- rhombohedral Ag6NiF8 in #148, neutral helium interstitial, 30-atom cell, from the pure elements: PBEsol ΔE_f 0.50 eV
- tetragonal Zr2TiNb2N5 in #107: r2SCAN cell parameter a 3.147 Å, length of lattice vector c 22.38 Å, volumetric mass density 7.284 g/cm^3, avg. NN distance r_NN 2.178 Å, shortest interatomic distance 2.109 Å
- trigonal SrMg2H6 in #162: HSE06 E_f -0.34 eV per atom
- rhombohedral Ba8Ir4AlGa3 in #160: HSE06 computed bandgap 0.00 eV
- monoclinic PdSnSe3 in #12, gallium substituting for palladium, 1 in 6: CAM-B3LYP computed ε(lowest unoccupied) − ε(highest occupied) 3.194 eV, total spin magnetic moment of the cell 1 Bohr magnetons, highest spin moment of any atom 0.237 Bohr magnetons
- cubic Ir7Ga in #225: LDA near-Fermi-level density of states (DOS, window half-width ≈ 0.4 eV) 0.862 states/eV per atom
- tetragonal HfMoGa6 in #123, neutral gallium antisite on the molybdenum site, 32-atom cell, from the pure elements: r2SCAN ΔE_f 1.55 eV
- tetragonal Ba2MgPd4In3 in #115: r2SCAN near-Fermi-level density of states (DOS, window half-width ≈ 0.4 eV) 0.504 states/eV per atom